| compound | case | functional | remark | energy of the transition state relative to the gas-phase reactant [eV] |
|---|---|---|---|---|
| elementary step MoF₆* → MoF₅* + F* on H-covered Mo(321) with 10.8 preadsorbed H atoms per nm² | 1.11 nm² cell | rev-vdW-DF2 | this method missed its lab check on clean surfaces' barriers; further bonds break past the saddle | -2.52 |
| reaction Ru(EtCp)(dmpd)* → Ru(EtCp)* + dmpd* on Ru(0001) | dmpd: 2,4-dimethylpentadienyl | optB88-vdW//rev-vdW-DF2 | the same calculation in rev-vdW-DF2 missed its lab check; only an estimate, as no saddle converged | -0.69 |